Simulation summary

At the DFT-r2SCAN level, LiMgN in Pnma shows a net magnetization of 0.00 Bohr magnetons per atom. At the DFT-r2SCAN level, Ba3Sc2O5Se in P4/mmm shows an E$_{form}$ of -3.26 eV/atom. At the r²SCAN+rVV10 level, hexagonal AuBO$_3$ in P6$_3$/mmc shows an E$_{form}$ of -1.36 eV/atom. According to r²SCAN+rVV10, tetragonal GaZnTlS$_4$ in I-4 has an E$_{form}$ of -0.65 eV/atom.